{"formula": "Ni8OSe15", "sg": "Cm", "xc": "r²SCAN", "modulus of elasticity in shear [GPa]": 46, "Young's modulus [GPa]": 115}
{"formula": "Hf4V2O13", "sg": "C2/c", "xc": "r²SCAN", "modulus of elasticity in shear [GPa]": 74, "Young's modulus [GPa]": 195}
{"formula": "K2CdO2", "sg": "Pbcn", "xc": "r²SCAN+rVV10", "modulus of elasticity in shear [GPa]": 18, "Young's modulus [GPa]": 49}
{"formula": "NaSr6Ni8Ir2Zn3Si2", "sg": "P-3m1", "xc": "r²SCAN+rVV10", "modulus of elasticity in shear [GPa]": 20, "Young's modulus [GPa]": 53}
{"formula": "Cu2Ir13O30", "sg": "Pm", "xc": "r²SCAN", "modulus of elasticity in shear [GPa]": 73, "Young's modulus [GPa]": 190}
{"formula": "Zr3Si2As4", "sg": "Pmmn", "xc": "r²SCAN", "modulus of elasticity in shear [GPa]": 73, "Young's modulus [GPa]": 184}
{"formula": "BaLa3Cu20Au4", "sg": "Pm", "xc": "PBEsol", "modulus of elasticity in shear [GPa]": 30, "Young's modulus [GPa]": 83}
{"formula": "V7FeB8", "sg": "Pmm2", "xc": "r²SCAN", "modulus of elasticity in shear [GPa]": 234, "Young's modulus [GPa]": 548}